Simulation summary

Crystal & Case & Theory & Remark & Result \\
\hline
low-density a-InGaZnO$_4$ (ρ = 5.53 g/cm³) & Ga atom (bonded to 5 O at 1.88 to 2.00 Å), quenched structure 3, no defects & r2SCAN with semicore states & such values missed their lab check; a learned potential made the glass; the sign means little, as η is near 1 & ⁷¹Ga QCC (C_Q) -11.2 MHz \\
amorphous Ga2O3 & Ga atom (bonded to 4 O; to 5 O without the defect; 3.82 Å from the defect) at an O vacancy (charge +2; the missing O was bonded to 3 Ga; nearest metals Ga at 2.4 Å, Ga at 2.4 Å, Ga at 3.0 Å, Ga at 3.2 Å and Ga at 3.5 Å) & r²SCAN & such values missed their lab check; a learned potential made the glass; includes a lasting rearrangement of the glass & ⁷¹Ga QCC (C_Q) 18.1 MHz; asymmetry parameter η of the electric field gradient tensor 0.83 \\
amorphous In-Ga-Zn-O (In:Ga:Zn = 1:4:1) & Ga atom (bonded to 5 O; 3.99 Å from the defect) at interstitial H (charge -1; as H on metal; nearest metals Zn at 1.6 Å, Ga at 1.8 Å, Ga at 2.7 Å, Ga at 3.4 Å and Ga at 3.4 Å) & r²SCAN & such values missed their lab check; a learned potential made the glass; usually not the lowest form at this charge & ⁷¹Ga QCC (C_Q) 19.0 MHz; asymmetry parameter η of the electric field gradient tensor 0.64 \\
amorphous In-Ga-Zn oxide (In:Ga:Zn = 1:2:1) & Ga atom (neighbours O at 1.82, 1.85 and 1.86 Å; H at 1.65 Å; nearest metal Ga at 2.98 Å; 1.65 Å from the defect) at an O vacancy holding one H (charge +1; as H on metal; the missing O was bonded to 1 In and 2 Ga; nearest metals Ga at 1.8 Å, In at 1.9 Å, Ga at 2.2 Å, Ga at 3.6 Å and Ga at 3.7 Å) & HSE06 on r2SCAN geometries & such values missed their lab check; a learned potential made the glass; includes a lasting rearrangement of the glass & ⁷¹Ga QCC (C_Q) -18.4 MHz; asymmetry parameter η of the electric field gradient tensor 0.77 \\
amorphous In-Ga-Zn-O (In:Ga:Zn = 2:2:1) & Ga atom (neighbours O at 1.86, 1.88, 1.89, 2.02 and 2.08 Å; nearest metal Ga at 3.03 Å; 2.83 Å from the defect) at interstitial H (charge +1; as a hydroxyl; nearest metals Ga at 2.5 Å, In at 2.7 Å, Ga at 2.8 Å, Zn at 2.8 Å and In at 2.9 Å) & r²SCAN & such values missed their lab check; a learned potential made the glass & ⁷¹Ga QCC (C_Q) -19.6 MHz; asymmetry parameter η of the electric field gradient tensor 0.85 \\
amorphous In-Ga-Zn-O (In:Ga:Zn = 1:3:6) & Ga atom (neighbours O at 1.89, 1.90, 1.94 and 2.08 Å; H at 1.64 Å; nearest metal Zn at 2.76 Å; 1.64 Å from the defect) at interstitial H (charge -1; as H on metal; nearest metals Ga at 1.6 Å, Zn at 1.9 Å, Ga at 2.5 Å, Zn at 3.2 Å and Zn at 3.5 Å) & HSE06 on r2SCAN geometries & such values missed their lab check; a learned potential made the glass; usually not the lowest form at this charge & ⁷¹Ga QCC (C_Q) 24.3 MHz; asymmetry parameter η of the electric field gradient tensor 0.63 \\
amorphous In-Ga-Zn oxide (In:Ga:Zn = 1:3:2) & Ga atom (bonded to 4 O; 3.15 Å from the defect) at interstitial H (charge -1; as H on metal; nearest metals In at 1.8 Å, Zn at 2.2 Å, Zn at 2.9 Å, Zn at 2.9 Å and Ga at 3.1 Å) & r²SCAN & such values missed their lab check; a learned potential made the glass; usually not the lowest form at this charge; includes a lasting rearrangement of the glass & ⁷¹Ga QCC (C_Q) 17.3 MHz; asymmetry parameter η of the electric field gradient tensor 0.37 \\
amorphous In-Ga-Zn oxide (In:Ga:Zn = 3:1:2) & Ga atom (bonded to 4 O; 3.64 Å from the defect) at interstitial H (charge -1; as H on metal; nearest metals Zn at 1.8 Å, In at 1.9 Å, In at 2.8 Å, Zn at 3.1 Å and Ga at 3.3 Å) & HSE06 on r2SCAN geometries & such values missed their lab check; a learned potential made the glass; usually not the lowest form at this charge & ⁷¹Ga QCC (C_Q) 26.4 MHz \\
amorphous In-Ga-Zn-O (In:Ga:Zn = 2:3:1) & Ga atom (bonded to 4 O; 3.35 Å from the defect) at interstitial H (charge -1; as a hydroxyl; nearest metals Zn at 2.5 Å, Ga at 2.5 Å, Ga at 2.6 Å, Ga at 2.8 Å and Ga at 3.2 Å) & LAK on r2SCAN geometries & such values missed their lab check; a learned potential made the glass; metals trap two of the electrons, and in HSE06 such forms are almost never as stable as charge +1 & ⁷¹Ga QCC (C_Q) 15.2 MHz \\
amorphous ternary oxide containing indium and gallium in a mole ratio of 1 to 5 & Ga atom (bonded to 4 O at 1.82 to 1.88 Å) (the highest in coupling of 3 such), quenched structure 1, no defects & LAK on r2SCAN geometries & such values missed their lab check; a learned potential made the glass & ⁷¹Ga QCC (C_Q) -9.1 MHz \\
amorphous In-Ga-Zn-O (In:Ga:Zn = 1:1:2) & Ga atom (bonded to 4 O; 3.36 Å from the defect) at an O vacancy (charge +2; the missing O was bonded to 2 In and 2 Zn; nearest metals Zn at 2.0 Å, In at 2.4 Å, In at 2.4 Å, Zn at 3.0 Å and Ga at 3.4 Å) & HSE06 on r2SCAN geometries & such values missed their lab check; a learned potential made the glass; includes a lasting rearrangement of the glass & ⁷¹Ga QCC (C_Q) -20.6 MHz \\
amorphous ternary oxide containing indium and gallium in a mole ratio of 3 to 1 & Ga atom (bonded to 5 O at 1.84 to 2.13 Å), quenched structure 2, no defects & r²SCAN & such values missed their lab check; a learned potential made the glass & ⁷¹Ga QCC (C_Q) -14.5 MHz; asymmetry parameter η of the electric field gradient tensor 0.71 \\